Computed values

We ran ωB97M-V//r2SCAN+rVV10 on the reaction [C8H17O3P]* + HfCl4 → Cl* + [C8H17O3P]HfCl3* at a full inhibitor layer of octylphosphonic acid (bound by OctPO3H2 + OH* → PC8H17O3* + H* + H2O; 5.0 per nm²) on amorphous HfO2 with 6.7 OH per 100 Å² of surface (1.19 nm² periodic slab model) (remark: not checked against measurements; one patch of a glass that a learned potential made; the reference layer relaxed to a lower form; the top may be a constrained point on the way into the layer) and found that its TS energy relative to separated reactants is 0.86 eV and its barrier height measured from the adsorbed state is 1.27 eV.